With CCSD(T)//ωB97X-D3(BJ), we obtain for the gas-phase dissociation SiHMeCl2 → SiMeCl2 + H (remark: not checked against measurements) a dissociation energy at 0 K of 3.95 eV.
Calculations on the gas-phase dissociation Zr(iPr)Cl3 → ZrCl3 + iPr with r2SCAN-D4//ωB97X-D3(BJ) (remark: not checked against measurements) yield a dissociation energy at 0 K of 2.49 eV.
With PBE0-D3(BJ)//ωB97X-D3(BJ), we obtain for the unimolecular decomposition of PBr₃(g) to PBr₂(g) and Br(g) (remark: not checked against measurements) a dissociation energy at 0 K of 2.57 eV.
Calculations on the gas-phase dissociation Zn(allyl)Cl → ZnCl + allyl with ωB97M-V//ωB97X-D3(BJ) (remark: not checked against measurements) yield a dissociation energy at 0 K of 2.49 eV.
With B2GP-PLYP-D3(BJ)//ωB97X-D3(BJ), we obtain for the gas-phase dissociation InCpCl2 → InCl2 + Cp (remark: not checked against measurements) a dissociation energy at 0 K of 2.31 eV.
Calculations on the unimolecular decomposition of RhF(CO)₂(g) to Rh(CO)₂(g) and F(g) with B2GP-PLYP-D3(BJ)//ωB97X-D3(BJ) (remark: not checked against measurements) yield a dissociation energy at 0 K of 4.34 eV.
Calculations on the gas-phase dissociation Zn(OSiMe3)2 → Zn(OSiMe3) + OSiMe3 with r2SCAN-D4//ωB97X-D3(BJ) (remark: not checked against measurements) yield a dissociation energy at 0 K of 4.25 eV.
With B2GP-PLYP-D3(BJ)//ωB97X-D3(BJ), we obtain for the gas-phase dissociation GaF2 → GaF + F (remark: not checked against measurements) a dissociation energy at 0 K of 2.92 eV.
Calculations on the gas-phase dissociation acac → CH3C(O)CHCO + CH3 (parent molecule: the neutral radical of the acetylacetonato ligand) with ωB97M-V//ωB97X-D3(BJ) (remark: not checked against measurements) yield a dissociation energy at 0 K of 1.22 eV.
With ωB97M-V//ωB97X-D3(BJ), we obtain for the unimolecular decomposition of RuO₃F₂(g) to RuO₃F(g) and F(g) (remark: not checked against measurements; spin-contaminated) a dissociation energy at 0 K of 1.64 eV.
Calculations on the unimolecular decomposition of NiCl₂(OH₂)(g) to NiCl(OH₂)(g) and Cl(g) with ωB97M-V//ωB97X-D3(BJ) (remark: not checked against measurements) yield a dissociation energy at 0 K of 3.37 eV.
With CCSD(T)//ωB97X-D3(BJ), we obtain for the unimolecular gas-phase decomposition of ZnH(OH) to ZnH + OH (remark: not checked against measurements) a dissociation energy at 0 K of 4.49 eV.
Calculations on the gas-phase dissociation MoCl5(SMe2) → MoCl4(SMe2) + Cl with B2GP-PLYP-D3(BJ)//ωB97X-D3(BJ) (remark: not checked against measurements) yield a dissociation energy at 0 K of 1.91 eV.
With CCSD(T)//ωB97X-D3(BJ), we obtain for the unimolecular gas-phase decomposition of BH₃(CO) to BH₃ + CO (remark: not checked against measurements) a dissociation energy at 0 K of 0.95 eV.
Calculations on the gas-phase dissociation Cu(dmap)2 → Cu(dmap) + dmap (dmap: 1-dimethylamino-2-propoxo) with ωB97M-V//ωB97X-D3(BJ) (remark: not checked against measurements) yield a dissociation energy at 0 K of 3.70 eV.
Calculations on the gas-phase dissociation WO2(NMe2) → WO(NMe2) + O with ωB97M-V//ωB97X-D3(BJ) (remark: not checked against measurements) yield a dissociation energy at 0 K of 7.45 eV.